DFT results

A Pd-for-Ti substitution in rhombohedral Pb$_2$ZrTiO$_6$ (space group R3m) was studied in r2SCAN with HSE06 band edges (remark: a charge may not be stable; such peaks were too low in GaN), where its luminescence peak if a centre of charge -1 captures a hole radiatively equals 0.97 eV.